amorphous SiO₂ capped with amorphous HfO₂, Hf atom (bonded to 5 O at 1.90 to 2.14 Å; 2.4 Å from the defect's centre; 0.6 Å into the amorphous HfO2 from the interface) at an O vacancy (charge +2; 2.7 Å into the amorphous HfO2 from the interface) in a stack; HSE06 ΔSCF (remark: atoms' shifts narrowly missed their lab check; one small model of the interface; includes a wider rearrangement of the stack; the frozen core made Hf's shifts 21% too large in test molecules); core-level Hf 4f binding-energy shift (relative to the same atom without the defect) 0.71 eV